a free-standing (110) film of 6 cation layers cut from tetragonal (P42/nmc) HfO2, indexed on a 3.6 × 3.6 × 5.2 Å cell, with 1 H2O taken up on each face per 26 Å² cell by PBEsol on r2SCAN+rVV10 geometries (remark: not checked against measurements) => bulk energy of the parent phase with respect to monoclinic P21/c bulk 134.8 meV per cation
gaseous La(OMe)2⁺, singlet, cation of: dimethoxolanthanum by ωB97X-D3(BJ) => La Hirshfeld charge 1.43 e, partial charge on each coordinated methoxy group in the Hirshfeld scheme -0.21 e
W(110) with 3.5 I per nm² on its terrace, etch step *WI3 + *I → WI4(g) (the W is an adatom, and takes I from the terrace), 1.13 nm² cell by r2SCAN+rVV10 (remark: not checked against measurements; other bonds change too; the open-shell product is less sure) => overall energy barrier, desorption included (largest energy rise from any state to any later state) 7.02 eV
α-cristobalite SiO2(101) with 4.9 single Si-OH groups per nm², reaction W(CO)6 → W(CO)5* + CO (neutral ligand's displacement), lateral cell area of 1.63 nm² by r2SCAN+rVV10 => new W-O bond length in the product 2.31 Å
low-density a-InGaZnO4 model with ρ = 5.24 g·cm⁻³, O atom (neighbours Ga at 2.01 Å (which has 5 O), Zn at 2.07 Å (5 O), In at 2.16 Å (4 O), In at 2.35 Å (6 O); 2.1 Å from the defect) at an O vacancy (charge +1; the missing O was bonded to 2 In and 1 Ga; nearest metals In at 1.9 Å, In at 2.0 Å, Ga at 2.1 Å, Ga at 2.9 Å and In at 3.5 Å) by LAK on r2SCAN geometries (remark: a learned potential made the glass; this form is never the stable one in HSE06) => integrated s spin density within the atom's PAW sphere 0.010 electrons, atomic p spin population (PAW sphere) 0.086 electrons
gaseous Os(OH)⁻, quintet, anion of: hydroxoosmium by r2SCAN-D4//ωB97X-D3(BJ) => electronic energy of the triplet state with respect to the quintet state 0.34 eV
La_Hf–V_O complex at the 180° (010) domain wall in orthorhombic Pca2_1 HfO2, Pbca-type DW (tetragonal-mode reversal, no polar-layer shift), charge state +1, complex at (0, 0, 0) and (0.25, -0.25, -0.25) of the nonpolar parent, 3-coordinate O site, 53 Å² of DW per complex by LDA on r2SCAN+rVV10 geometries (remark: not checked against measurements; the defect's form is only metastable; uncorrected for its images' field, which can attract the wall; the defect changes its form as the wall passes) => absolute energy difference between the two domains 0.300 eV
wurtzite GaN, N_i center, charge -1, atom: N with 1 N at 1.45 Å and 3 Ga at 1.84 to 2.27 Å, part of the defect by r2SCAN ΔSCF (remark: such values missed their lab check) => binding-energy shift of the N 1s photoemission peak from its position in the defect-free material -0.95 eV, initial-state N 1s binding-energy shift with respect to the pristine crystal -1.20 eV, ΔEB(N 1s) due to final-state effects (vs. the pristine host) 0.25 eV
dissociation of adsorbed SiF(CH3)2 into adsorbed Si(CH3)2 and F on Mo(110) by optB88-vdW//rev-vdW-DF2 (remark: the same calculation in rev-vdW-DF2 missed its lab check) => intrinsic activation energy of the surface step, from the adsorbed reactant 0.51 eV
amorphous-phase Ga2O3, Ga atom (neighbours O at 1.83, 1.84, 1.85 and 1.87 Å; nearest metal Ga at 3.03 Å; 4.59 Å from the defect) at an O vacancy (charge +1; the missing O was bonded to 3 Ga; nearest metals Ga at 1.9 Å, Ga at 2.2 Å, Ga at 2.3 Å, Ga at 3.3 Å and Ga at 3.4 Å) by r²SCAN (remark: not checked against measurements; a learned potential made the glass; this method's Ga and In couplings were 30 to 70% too small in two measured radicals; the isotropic part lacks core polarization; this form is never the stable one in HSE06) => ⁶⁹Ga isotropic hyperfine coupling constant 60.9 MHz, smallest-magnitude principal component of the ⁶⁹Ga HFC tensor 57.8 MHz, intermediate-magnitude principal value of the ⁶⁹Ga hyperfine tensor 58.2 MHz, ⁶⁹Ga hyperfine tensor eigenvalue of greatest magnitude 66.8 MHz
reaction [Zr(OH)4(H2O)2] + C2H4O3 ⇌ [Zr(C2H2O3)(OH)2(H2O)3] + H2O in aqueous solution, ligand, in any protonation state: glycolate by PBE0-D3(BJ)/SMD//B3LYP-D4 with 12 explicit outer waters (remark: not checked against measurements, and ωB97M-V/SMD's mean absolute error on binding constants is 1.8 log units) => log K value for the reaction at 25 °C 9.5
rutile-based superlattice of TiO2 and HfO2 layered parallel to the (001) plane, alternating 3 and 3 cation planes, zero stress, space group Amm2, ideal rutile axes with a ≤ b by DFT-LDA (remark: not checked against measurements; functionals give different space groups; the cell is polar, so this may be a frozen ferroelectric's response; undoped rutile TiO2 comes out much too soft) => polarization estimated from nominal ionic charges 5.3 μC cm⁻²